{"formula": "AgSiP", "sg": "R3m", "xc": "SOGGA", "ΔHf [eV/atom]": -0.01}
{"formula": "TiAgZnGa", "sg": "Pmmm", "xc": "DFT-r2SCAN", "ΔHf [eV/atom]": -0.20}
{"formula": "AuAgBr₆", "sg": "P312", "xc": "DFT (LDA)", "ΔHf [eV/atom]": -0.39}
{"formula": "SbTe2Se3", "sg": "Pm", "xc": "DFT (LDA)", "remark": "doubtful: it includes the strain energy of another functional's geometry", "ΔHf [eV/atom]": -0.04}